First-principles data

optB88-vdW//rev-vdW-DF2 gives the bond scission of adsorbed CH3CH(CH3)CH2C(CH3)CH3 that gives CH3CH(CH3)CHC(CH3)CH3* and H* on ruthenium (0001) (remark: the same calculation in rev-vdW-DF2 missed its lab check) an activation energy from the adsorbed reactant of 0.38 eV. optB88-vdW//rev-vdW-DF2 predicts that CH3C(O)2CHC(CH3)O(a) → CH3C(CH)O(a) + CH3C(O)O(a) on the molybdenum (321) surface (remark: the same calculation in rev-vdW-DF2 missed its lab check) has an activation energy from the adsorbed reactant of 0.58 eV.